Simulation summary

When Li5SbO5 in C2/m is calculated with HSE06, the calculated bandgap is 4.9 eV.